Simulation summary

formula; case; theory; remark; result
gas-phase reaction Sn(OH)2Cl2 + H2O → Sn(OH)3Cl + HCl; -; ωB97M-V//ωB97X-D3(BJ); "this method missed its lab check on activation energies; the saddle lies below the separated products"; activation enthalpy at 298 K (from separated reactants, singlet path) 35.7 kJ/mol
reaction AlI* → Al* + I* on Al/Co-terminated CoAl(110) precovered with 6.6 O per nm²; surface cell area 0.91 nm²; RPBE//rev-vdW-DF2; any barrier to entering the layer is left out; energy of the transition state relative to the gas-phase reactant -2.24 eV
outward diffusion of hydrogen at the ferromagnetic Ni(111) surface; 7 H adatoms per cell (14.7 per nm²), the least tightly bound one going from its lowest-energy absorbed state 2.15–4.3 Å deep to the lowest-energy one up to 2.15 Å deep, the rest staying on the surface; RPBE on rescaled rev-vdW-DF2 geometries; not checked against measurements; overall barrier (without zero-point energy) 0.42 eV
an O vacancy near the interface of amorphous La2O3 on amorphous SiO2; 1.2 Å into the amorphous SiO2 from interface 1, total charge 0, reaction: Si-Si + HF → Si-F + H-Si; HISS; "one path at one site in one model; may include a change elsewhere in the stack; not checked against measurements"; forward barrier 1.71 eV